Computed values

[DFT-PBEsol] Ca4YScSe6 (C2/m): density of states within about 0.4 eV of the Fermi level = 0.357 states/eV per atom, shear modulus (Hill average) = 40.81 GPa, Young's modulus (Hill average) = 100.5 GPa, highest zone-centre vibration of the computed cell = 233.8 cm⁻¹, energy of mixing from Ca2ScSe3 and Ca2YSe3 in the Immm structure = 0.757 meV/atom, Poisson's ratio (Hill average) = 0.232
[mBEEF] ZrTiNbN₃ (P312): density of states within about 0.4 eV of the Fermi level = 0.508 states/eV per atom
[DFT (LDA)] Pb₇Ge₉ (P3m1): density of states within about 0.4 eV of the Fermi level = 0.303 states/eV per atom
[DFT (LDA)] Lu₆In₃PN₂ (C2/m): density of states within about 0.4 eV of the Fermi level = 0.424 states/eV per atom